{"compound": "am-InGaZnO4", "system": "Ga atom (bonded to 5 O; 3.82 Å from the defect) at interstitial H (charge -1; as H on metal; nearest metals Ga at 1.7 Å, Zn at 1.8 Å, Ga at 2.9 Å, Zn at 2.9 Å and Ga at 3.2 Å)", "method": "DFT (r2SCAN)", "remark": "not checked against measurements; a learned potential made the glass; usually not the lowest form at this charge; without the cell's charged background, about 0.2 eV higher per unit of positive charge; with the core hole its sign may differ", "ΔE_B(Ga 1s, initial state) with respect to the pristine-film Ga average [eV]": 0.34, "ΔE_B(Ga 1s, initial state) with respect to the same site in the defect-free cell [eV]": 0.01}